DFT results

Formula  Space group  Theory  Result  measured
metallic silver  Fm-3m, cubic  GFN1-xTB (tight binding)  VRH shear modulus G 22.04 GPa; modulus of elasticity (Hill average) 62.07 GPa; elastic tensor component C11 131.3 GPa; elastic tensor component C12 103.7 GPa; elastic tensor component C44 30.15 GPa  shear modulus = 29 GPa (fcc), Young's modulus = 76 GPa (fcc), C11 = 124 GPa (A1, single crystal, 298 K, adiabatic), C12 = 89.7 GPa (single crystal, 293 K, isothermal), C44 = 46.1 GPa (A1, single crystal, 298 K, adiabatic)
ordered Mg0.2Zn0.8O  R-3m, rhombohedral  SevenNet-l3i5 (machine-learned potential)  VRH shear modulus G 63.20 GPa; modulus of elasticity (Hill average) 168.4 GPa; elastic tensor component C11 266.2 GPa; elastic tensor component C12 124.2 GPa; elastic tensor component C13 112.2 GPa; elastic tensor component C33 278.0 GPa  -